With DFT (PBEsol), we obtain for K2AgAuZrS4 (space group C222) an E_mix (ref. K2Ag2ZrS4 and K2Au2ZrS4, both C222) of 1.031 meV atom⁻¹.